Calculated properties

When TbRbSe2 (R-3m, no. 166) is calculated with LAK, the formation energy is -2.0 eV per atom.